Computed values

Q: What does DFT (r2SCAN) give for Cd5Pb3S2Se2Te4 [Fmmm, No. 69]?
A: The mean interatomic distance between cadmium and its 6 nearest neighbouring atoms is 3.002 Å.

Task: estimate the DFT (PBEsol) result for Zn3CdHg2O6 [Cm, No. 8].
Answer: mean interatomic distance between cadmium and its 6 nearest neighbouring atoms 2.289 Å and mean interatomic distance between zinc and its 6 nearest neighbouring atoms 2.160 Å

Task: estimate the DFT (PBEsol) result for Li2CdLa3Pd3 [Amm2, No. 38].
Answer: mean interatomic distance between cadmium and its 6 nearest neighbouring atoms 2.888 Å